Computed values

fluorinated (-111) face of monoclinic-phase HfO2 carrying 18.3 fluorine atoms per square nanometer, surface F atom (bonded to Hf; 0.5 Å below the adsorbate-free surface's top heavy atom) beside intact adsorbed H2O, surface concentration Γ = 0.76 nm⁻²
functional: r2SCAN on r2SCAN+rVV10 geometries
remark: the surface is metastable, as it has a lower form; a bond of the surface opens
Bader charge of F (ground state): -0.68 e
Bader charge of F (with the core hole, counting its charge): 0.04 e